DFT results

We ran one-shot HSE06 on r2SCAN+rVV10 orbitals and geometries on a free-standing (110) film of 8 cation layers cut from polar orthorhombic (Pca21) Hf0.5Zr0.5O2 (polar axis c, Hf and Zr in alternate planes, with 1 × (O replaced by 2 Cl) on each face per 37 Å² cell) (remark: this method missed its lab check; the k-mesh can miss a band edge) and found that its depth of the bulk valence band maximum below the average of the two surface vacuum levels is 9.63 eV.
We ran one-shot HSE06 on r2SCAN+rVV10 orbitals and geometries on a substrate-free HfO<sub>2</sub> film with a thickness of 8 cation layers, cut parallel to the (101) plane of the polar Pca21 crystal (bulk P along [001], 1 surface oxygen per face per 36 Å² cell replaced, each by 2 fluorine atoms) (remark: not checked against measurements; it may have no barrier to the lower form; only metastable; the k-mesh can miss a band edge) and found that its ionisation energy of the positively polarised face is 7.13 eV, its E<sub>vac</sub> − E<sub>VBM</sub> at the negative polar surface is 9.48 eV, its electron affinity E<sub>vac</sub> − E<sub>C</sub> on the side with positive bound polarization charge is 2.49 eV, its P− surface electron affinity is 4.84 eV and its theoretical band gap (counting any surface states) is 4.64 eV.